Calculated properties

RPBE//rev-vdW-DF2 predicts that SiH4 adsorbed on (112)-oriented, Si-terminated tetragonal MoSi2 after prior adsorption of 9.7 F atoms/nm² (surface cell area 1.24 nm²) (remark: the same calculation in rev-vdW-DF2 missed its lab check on clean surfaces; the surface itself rearranges; may include a further rebuilding of the surface) has a binding energy to the surface (negative if bound) of 0.13 eV and a ΔΔE_ads vs. clean surface (positive = weaker binding) of 0.03 eV.
RPBE//rev-vdW-DF2 predicts that SiF3I adsorbed on Co/Si-terminated CoSi2(110) (remark: the same calculation in rev-vdW-DF2 missed its lab check) has a binding energy to the surface (negative if bound) of 0.11 eV and a formation energy referenced to gas-phase HF, SiH4, HI and H2 of -3.87 eV.
rev-vdW-DF2//r2SCAN+rVV10 gives pyridine adsorbed on bare Ge(111), with adatoms and rest atoms (2×2) (molecular adsorbate, areal density 0.60 nm⁻²) (remark: the same calculation in r2SCAN+rVV10 missed its lab check) a ΔE_ads (negative means binding) of -0.63 eV.
ωB97M-V//r2SCAN+rVV10 predicts that pyridine adsorbed on GaN(10-10), with one OH on each top Ga and one H on each top N (coverage 1.01 per nm², intact) (remark: not checked against measurements) has a ΔE_ads (negative means binding) of -0.64 eV.